DFT-r2SCAN gives the (010) surface of BiAuO2 in C2/c an ionization potential of 3.70 eV.
DFT-r2SCAN predicts that the (10-11) surface of CaAl2Si2-type BaMg2As2 has an ionization potential of 3.80 eV.
DFT-r2SCAN predicts that the (100) surface of Ca3InP3 in Pnma has an ionization potential of 3.56 eV.
DFT-r2SCAN gives the (210) surface of ReO3-type AlF3 an ionization potential of 9.95 eV.
DFT-r2SCAN predicts that the (100) surface of HfW2O8 in P213 has an ionization potential of 8.57 eV.
DFT-r2SCAN gives the (111) surface of Li2O in Fm-3m an ionization potential of 4.11 eV.
DFT-PBEsol gives the (130) surface of RbK3Li12Si4O16 in I4/m an ionization potential of 3.83 eV.
DFT-r2SCAN gives the (311) surface of orthorhombic YF3 an ionization potential of 8.08 eV.